First-principles data

* CrCoNi2S4 [P-42m]: PBEsol+DMFT maximum PM-phase persistent d-shell moment 1.048 μB, largest instantaneous d-shell magnetic moment 1.939 μB, quasiparticle mass enhancement 1.984
* Hf3TaS7Se [P3m1]: HSE06+D3(BJ) electronic DOS in a window of about ±0.4 eV centered on the Fermi energy 0.179 states/eV per atom
* Ba2Au3Cu [Fmmm], V_Au (q = 0) (site 1 of 2), 36 atoms/cell: r2SCAN electronic DOS in a window of about ±0.4 eV centered on the Fermi energy 0.398 states/eV per atom
* Pd2GeSi [P4mm], Ag_Pd (10-fold site), 1-in-16 replacement: HSE06 electronic DOS in a window of about ±0.4 eV centered on the Fermi energy 0.263 states/eV per atom
* KNa2P(010) slab [Pmmn], 12.8 Å thick film: vdW-DF3-opt2 E_vac − E_VBM 2.89 eV
* Ruddlesden–Popper Sr3Ti2O7, P_O (site 1 of 3), 1-in-28 replacement: r2SCAN calculated E_gap (HOMO-LUMO) 0.803 eV
* CsK2Au2 [Cmc21], (100) surface, 7.7 Å film: r²SCAN+SOC electronic DOS in a window of about ±0.2 eV centered on the Fermi energy 0.558 states/eV per atom
* MgAl2Te4 [Ama2]: PBEsol ΔEf -0.49 eV per atom
* Sc4PdAg3 [P4/mmm]: PBEsol electronic DOS in a window of about ±0.4 eV centered on the Fermi energy 0.925 states/eV per atom
* chalcopyrite MgSnSb2, Cu_Mg, 1-in-10 replacement: optB86b-vdW (remark: doubtful: it includes the strain energy of another functional's geometry) substitution energy 1.15 eV
* BaMg2Au(001) slab [Cmcm], 16.8 Å thick film: r²SCAN+SOC electronic DOS in a window of about ±0.2 eV centered on the Fermi energy 0.529 states/eV per atom
* YCuP(11-20) slab [P-6m2], 11.7 Å thick film: WC (remark: doubtful) electronic DOS in a window of about ±0.2 eV centered on the Fermi energy 0.617 states/eV per atom
* CsRb3C4O4 [Amm2]: HSE06 mean atomic volume 19.8 Å³/atom
* SrMg2PtGa [I4mm]: r2SCAN ΔEf -0.61 eV per atom
* TiB(110) slab [Pnma], 8.1 Å thick film: r2SCAN electron work function 3.86 eV
* Sc3VRu4 [P4/mmm]: PBEsol mean atomic volume 15.1 Å³/atom
* Rb2PdH4(100) slab [I4/mmm], 6.0 Å thick film: PBEsol E_vac − E_VBM 4.53 eV
* Ru4CoAl5 [P4/mmm]: MACE-MPA-0 (machine-learned potential) VRH shear modulus G 118.3 GPa, modulus of elasticity (Hill average) 293.7 GPa, elastic stiffness c11 343.1 GPa, elastic stiffness c12 110.4 GPa, elastic stiffness c13 110.4 GPa, elastic stiffness c33 353.6 GPa
* ZnInAsTe(11-20) slab [R3m], 10.7 Å thick film: HSE06 E_surf 0.41 J/m²
* WMoAl2 [P4mm]: HSE06 electronic DOS in a window of about ±0.2 eV centered on the Fermi energy 0.320 states/eV per atom, average Fermi velocity 5.909 10⁵ m/s
* Sc2IrO6 [P42/mnm]: TM electronic DOS in a window of about ±0.4 eV centered on the Fermi energy 0.601 states/eV per atom
* NbRh [P2_1/m]: HSE06 electronic DOS in a window of about ±0.2 eV centered on the Fermi energy 0.550 states/eV per atom, average Fermi velocity 5.964 10⁵ m/s
* Sc2ZnO4 [Fd-3m], In substituting for Zn, 1 in 4: PBEsol (remark: doubtful) total spin magnetic moment of the cell 0.120 μB, max. atomic spin moment ms 0.018 μB
* Mn2Ge(10-10) slab [P6_3/mmc], 10.7 Å thick film: LDA electron work function 3.96 eV